DFT results

[r2SCAN+rVV10] otherwise saturated H/Si(001)-(2×1) surface, reaction GeH3SiH3(g) → GeH2SiH3* + H* (dissociative adsorption) at the two atoms of one dimer (bare Si and bare Si), in-plane supercell area of 2.36 nm² (remark: so low a frequency is only rough): imaginary wavenumber of the transition state (lower limit) = 126 cm⁻¹
[r2SCAN+rVV10] hydroxylated monoclinic HfO2(-111), with 2.3 terminal OH and 2.3 bridging OH per nm², reaction O-H* + ZrBr4 → O-ZrBr3* + HBr (first ligand exchange), 1.31 nm² cell (remark: other bonds change too; so low a frequency is only rough): imaginary wavenumber of the transition state (lower limit) = 139 cm⁻¹
[r2SCAN+rVV10] bare α-quartz SiO2(0001), dangling bonds closed as Si–O–Si bridges, etch step (*O)SiF3 + Cl2(g) → *OCl + SiClF3(g) (Cl2 breaking the last Si-O back bond; once the site has reacted with 3 HF), simulation cell of 1.44 nm² (remark: so low a frequency is only rough): lower bound for the imaginary wavenumber at the transition state = 79 cm⁻¹